- Cd3Zn3SeTe5 [P2/m], at 3 GPa: PBEsol+D3(BJ) electronic density of states near the Fermi level (within about 0.4 eV) 0.370 states/eV per atom
- NiCu$_6$Zn [P4/mmm]: SCAN (remark: doubtful: it includes the strain energy of another functional's geometry) formation energy per atom -0.02 eV atom⁻¹